Simulation summary

Calculations on an interstitial Mn atom in diamond cubic Si (charge +1, spin 2, about C3v symmetry, nucleus: Si with 4 Si at 2.34 to 2.35 Å, 4.81 Å from the atom with the most spin, mean of 3 alike) with DD-PBE0 on HSE06 geometries yield a net spin on the atom (in its Voronoi cell) of 0.019 electrons.

With rev-vdW-DF2, we obtain for an adlayer of atomic Si on Rh(111) (1.01 nm² cell) a work function (7.9 per nm²) of 5.09 eV, a mean Bader charge per adsorbate (7.9 per nm²) of 0.69 e, a work function (9.9 per nm²) of 5.16 eV, a mean Bader charge per adsorbate (9.9 per nm²) of 0.56 e, a work function (11.9 per nm²) of 5.19 eV and a mean Bader charge per adsorbate (11.9 per nm²) of 0.49 e.